| Crystal | System | Functional | Remark | Result |
|---|---|---|---|---|
| InGaZnO$_4$ quenched into the amorphous state at 3 K ps⁻¹ | In atom (bonded to 5 O at 2.06 to 2.26 Å) (the higher in coupling of 2 such), defect-free, melt-quenched sample 1 | LAK on r2SCAN geometries | such values missed their lab check, which had only other elements; a learned potential made the glass | ¹¹⁵In nuclear quadrupole coupling constant (C_Q) 336 MHz |
| a free-standing (100) film of 8 cation layers cut from rutile (P42/mnm) TiO2 | bare | r2SCAN on r2SCAN+rVV10 geometries | not checked against measurements | surface energy σ (mean of both faces) 0.92 J/m^2; magnitude of the vacuum-level offset between the two faces 0.01 eV |
| bare W(110) | reaction [C5H7O2]* + Ta(NMe2)5 → NMe2* + [C5H7O2]Ta(NMe2)4* (Ta(NMe2)5 = pentakis(dimethylamido)tantalum) at a full inhibitor layer of acetylacetone (enol) (bound by Hacac → C5H7O2* + ½ H2; 2.7 per nm²), less one molecule per cell,, 1.48 nm² cell | rev-vdW-DF2//r2SCAN+rVV10 | not checked against measurements; from a constrained structure, not a true saddle | E$_{TS}$ − E(separated reactants) 2.47 eV; surface reaction barrier starting from the adsorbed state 3.37 eV |
| a-SiO$_2$ slab with 4.1 surface OH per nm² | bis(ethylcyclopentadienyl)ruthenium adsorbed on a full inhibitor layer of (diethylamino)trimethylsilane (bound by SiMe3(NEt2) + H* → SiC3H9* + C4H11N; 2.8 per nm²), less one molecule per cell,, 1.45 nm² surface unit cell, gas-phase pressure of 10 Pa | transition-state theory on HSE06-D3(BJ)//r2SCAN+rVV10 | not checked against measurements; one patch of a glass that a learned potential made; the slab has a lower form; with estimated vibrations | log10 θ$_{eq}$ of the intact molecule at 250 °C, neglecting reactions -6.4 |
| aqueous cleavage of the Ga-N bond of [Ga(OH)3-NH2]⁻ (a cluster model of GaN in an alkali) by HF with H3O⁺ | reactants plus 3 explicit H2O, preformed etchant complex conc. 1 M, incoming group attaches to the metal first | LC-ωPBE-D3(BJ)/SMD//B3LYP-D4 | this method missed its lab check; includes the metal's uptake of water; the metal may hold too few waters | G$_{rel}$ of the reactant complex (RC) at 25 °C, with the infinitely separated reactants set to zero -119.7 kJ/mol; activation free energy from the separated reactants to the first transition state (Ga–F bond formation) at 25 °C -105.5 kJ/mol; intermediate free energy referenced to the free reactants (bond not yet broken, entering group other than water bonded to the metal, 25 °C) -137.3 kJ/mol; ΔG of TS2 vs. separated reactants (Ga–N cleavage, 25 °C) -99.1 kJ/mol; ΔG(separated reactants → product complex) at 25 °C -140.2 kJ/mol |
| NO on the Si(100)-(2×1):Cl surface, one Cl on every dimer atom | coverage 0.85 per nm², reacted: its N on 2 Si, its O on 1 Si, inserted into a surface bond, and in the surface 2 Si-Si bonds opened | rev-vdW-DF2//r2SCAN+rVV10 | not checked against measurements; other products may be lower | reactive adsorption energy E$_{ads}$ vs. gas-phase adsorbate (more negative = stronger binding) -1.31 eV |
| amorphous In-Ga-Zn oxide (In:Ga:Zn = 1:1:2) | O atom (bonded to 1 Ga and 2 Zn at 1.85 to 1.95 Å), defect-free, quenched sample 5 | r2SCAN with semicore states | such values missed their lab check; a learned potential made the glass | ¹⁷O NMR quadrupolar coupling parameter C_Q 4.40 MHz |
| substitutional Cl at a site 2.1 Å below the Ru(0001) surface | - | BEEF-vdW on rescaled rev-vdW-DF2 geometries | the same calculation in rev-vdW-DF2 missed its lab check on pure metals | E$_f$(Cl_Ru) vs. HCl(g) − 0.5 H$_2$(g) and solid Ru 4.49 eV; energy of segregation from the corresponding site 4.2 Å deep to this site (negative if favorable) 0.04 eV |
| a Ga vacancy near the interface of Al2O3 on GaN(0001) | 1.6 Å into the GaN from interface 2, the N face, (000-1), of GaN against Al2O3, at a site bonded to 4 N, Fermi level at the VBM of GaN, against α-Ga | HSE06 hybrid DFT | one site in one model; the defect moves or rebonds away from this site; a hybrid's energy for a metal is a doubtful reference; not checked against measurements | formation energy, charge state +3 3.40 eV; formation energy, charge state +2 4.44 eV; formation energy, charge state +1 6.32 eV |
| the gas-phase reaction MnCp(CO)2(PF3) → MnCp(CO)(PF3) + CO | - | a collision-limit estimate on PBE0-D3(BJ) | not checked against measurements; a ground state's spin is unsure | log₁₀ of the upper-bound high-pressure-limit rate coefficient in s⁻¹ at 200 °C -4.0; log₁₀ of the upper-bound high-pressure-limit rate coefficient in s⁻¹ at 300 °C 0.1; log₁₀ of the upper-bound high-pressure-limit rate coefficient in s⁻¹ at 400 °C 2.9 |
| a-Al$_2$O$_3$ slab with 7.2 surface OH per nm² | reaction GeH4 → GeH3* + H*, simulation cell cross-section 1.11 nm² | rev-vdW-DF2//r2SCAN+rVV10 | not checked against measurements; one patch of a glass that a learned potential made; the slab has a lower form | E(adsorbed products) − E(separated reactants) 0.74 eV |
| CCHCH2CHCCH2CH2CO adsorbed on Ir(111) | - | rev-vdW-DF2 | - | net Bader charge of the adsorbate -0.78 e; ΔWF on adsorption, 1.03 nm² per adsorbate -1.21 eV; upper end of the adsorbate's harmonic vibrational spectrum 3029 cm^-1 |